First-principles data

CsCl-type CuPd | DFT-r2SCAN (remark: without LO-TO splitting) | highest phonon wavenumber at q = 0 (without LO–TO splitting) 213 cm⁻¹
ZnGeN2 in R-3m, -1.2% biaxial strain in the (0001) plane | DFT-PBE | harmonic average of the effective mass of holes over crystal directions 0.627 m_e | E(ε) − E(0) 4.319 meV per atom | ⟨σ_∥⟩ (tension positive) -5.892 GPa